r²SCAN gives Pd2SbTe (space group P-6m2) an imaginary part of the interband dielectric function at 0.5 eV of 81, an imaginary part of the interband dielectric function at 0.75 eV of 88, an imaginary part of the interband dielectric function at 1 eV of 43, an imaginary part of the interband dielectric function at 1.25 eV of 30, an imaginary part of the interband dielectric function at 1.5 eV of 22 and an imaginary part of the interband dielectric function at 2 eV of 14.
r²SCAN gives Sc4TiPd5 (space group P4/mmm) an average QTAIM atomic volume of Sc of 10.9 Å3, an average QTAIM atomic volume of Ti of 10.8 Å3 and an average QTAIM atomic volume of Pd of 24.1 Å3.
r²SCAN gives Al2CuNi3 (space group Cmmm, orthorhombic) a nickel 3d density of states at the Fermi energy per eV per nickel atom of 0.47, a copper 3d density of states at the Fermi energy per eV per copper atom of 0.19 and an aluminum 3p density of states at the Fermi energy per eV per aluminum atom of 0.26.
r²SCAN gives NiCoScB2 (space group I-4m2, tetragonal) a rigidity modulus of 153 GPa, a Young's modulus (Y) of 373 GPa, a Poisson's coefficient ν of 0.21, a theoretical density of 6.09 g/cc, a B of 216 GPa and a universal anisotropy index A^U of 0.31.
r²SCAN predicts that Ir-193 Mossbauer data on IrRh2La3 (space group C2/m, monoclinic) has an average isomer shift relative to Ir metal of 2.59 mm/s.
r²SCAN predicts that ZrGeSb (space group P4/nmm, tetragonal) has a real part ε1 of the complex permittivity for 633 nm light of 15 and a dielectric loss factor ε″ at 633 nm wavelength of 20.
r²SCAN predicts that TiPd3 (space group P63/mmc) has a shortest Ti–Pd bond length of 2.74 Å.
r²SCAN predicts that Hf6N (space group P-31c) has a bulk modulus B0 of 133 GPa.
r²SCAN predicts that Ru3CdBa4O12 (space group C2/m, monoclinic) has a cell volume per atom of 14.6 A^3/atom.
r²SCAN predicts that GdCN2Cl (space group P2_1/m, monoclinic) has a θCW of -4.5 K.
r²SCAN predicts that FeTi6Ge2 (space group P-62m, hexagonal) has a plasma frequency ωp of 2.08 eV, a root mean square (RMS) electron velocity on the Fermi surface of 1.87 ×10⁵ m/s, a ρ0λ product of 23.7 ×10⁻¹⁶ Ω m², a min. plasma freq. of 1.72 eV, a plasma frequency along the direction where it is highest of 2.65 eV and a product of resistivity and electron mean free path along the most favourable axis of 17.3 ×10⁻¹⁶ Ω m².
HSE06 predicts that VTa2Ca2O8 (space group C2/c, monoclinic) has a max abs(m) in V atomic spheres of 2.24 μB.
r²SCAN predicts that CeCm4O10 (space group I4/mmm, tetragonal) has a 5d orbital population per Ce atom (occupied states) of 1.3, a Ce 5d-band center vs. EF (occupied states) of -3.45 eV, a 4f orbital population per Ce atom (occupied states) of 0.9, a Ce 4f-band center vs. EF (occupied states) of -1.77 eV, a Cm 6d orbital occupancy per atom of 1.3 and an occupied Cm 6d band center relative to the Fermi level of -3.50 eV.
r²SCAN predicts that AlGa2In (space group P4/mmm, tetragonal) has a L* of 97, a colour parameter a* of 0.00, a CIELAB b* of 0.00 and a C* of 0.00.
r2SCAN+rVV10 gives RhTlBr6 (space group C2/m, monoclinic) a hole mass along an axis tilted 15° from [10−1] of 1.2 mₑ, an effective hole mass parallel to b of 1.8 mₑ and a hole mass along an axis tilted 5° from [101] of 8.6 mₑ.
HSE06 predicts that Cu2SiSeS2 (space group Imm2) has a computed band gap of 1.27 eV.
r²SCAN gives Nb3C (space group Pmmn) a C11 of 339 GPa, a C12 of 139 GPa, a C13 of 140 GPa, a C22 of 332 GPa, a C23 of 128 GPa and a C33 of 367 GPa.
r²SCAN predicts that La2PuTaN5 (space group Cmc21) has a magnetization of 0.34 T.
r²SCAN gives Fe4Ti3Si4 (space group Immm, orthorhombic) a shortest Fe–Si bond length of 2.29 Å and a shortest Ti–Si bond length of 2.63 Å.
r²SCAN gives Ti2WCu (space group P4/mmm) a shortest Ti–W bond length of 2.69 Å and a shortest Ti–Cu bond length of 2.72 Å.
r2SCAN shifted to the HSE06 gap predicts that Li3Rh2PuS6 (space group C2/m) has a long-wavelength refractive index of 2.99, an ion-clamped dielectric constant of 8.92, a 589 nm refractive index of 3.04, a long-wavelength refractive-index anisotropy of 0.431, a birefringence at a wavelength of 589 nm of 0.158 and a direct absorption edge (α = 1 μm⁻¹) of 1.80 eV.
r²SCAN gives Zn3Hf2Mg (space group P4/mmm, tetragonal) a wavelength of the dip in reflectivity of 460 nm and a reflectance at the dip of 48 %.
r2SCAN+rVV10 gives MnZrSe3 (space group P21/m) a rigidity modulus of 25.4 GPa, a Young's modulus (Y) of 65.0 GPa, a Poisson's coefficient ν of 0.28, a theoretical density of 5.45 g/cc, a B of 48.4 GPa and a universal anisotropy index A^U of 0.90.
r2SCAN+rVV10 gives AmCsS2 (space group R-3m, rhombohedral) an enthalpy of formation of -1.88 eV/atom.
r²SCAN predicts that TaTiC (space group C2/m, monoclinic) has an average QTAIM atomic volume of Ti of 10.2 Å3, an average QTAIM atomic volume of Ta of 18.0 Å3 and an average QTAIM atomic volume of C of 11.9 Å3.
r²SCAN predicts that ReK3TeO8 (space group R3m, rhombohedral) has an electron effective mass mn* (density of states) of 29 mₑ, an effective DOS Nc (T = 300 K) of 3.9e+21 per cm³, an energy difference between the first and second conduction bands of 0.00 eV, a mh* of 3.7 mₑ, a mdh* of 5.5 mₑ and an effective density of states at the valence band edge at room temperature of 3.2e+20 per cm³.
r2SCAN+rVV10 gives Y8Sb4AsSe3 (space group R-3m, rhombohedral) a bulk modulus B0 of 74 GPa.
r²SCAN predicts that TaNb3Mo4 (space group Pmmm) has a ħω_p (intraband, unscreened) of 7.98 eV, a minimum unscreened plasma energy over polarizations of 7.59 eV, a lowest plasmon energy of 11.02 eV, a localized surface plasmon resonance quality factor −ε1/ε2 at 633 nm of 0.19, a percentage of solar radiation absorbed by an opaque slab of 32 % and a fraction of daylight transmitted by a 10-nm-thick film of 22 %.
r²SCAN predicts that Ta3GdO9 (space group P-1, triclinic) has an enthalpy of formation of -3.27 eV/atom.
r2SCAN + SOC gives CdLiSBr (space group P3m1, trigonal) a r2SCAN+SOC band gap of 2.37 eV.
r²SCAN predicts that Ca2Cu3GaGe4 (space group P-4m2) has a bulk modulus B0 of 84 GPa.
r2SCAN+rVV10 gives TcAgH2F8 (space group P-1, triclinic) a shortest H–F bond length of 0.96 Å, a shortest Tc–F bond length of 1.84 Å and a shortest Ag–F bond length of 2.44 Å.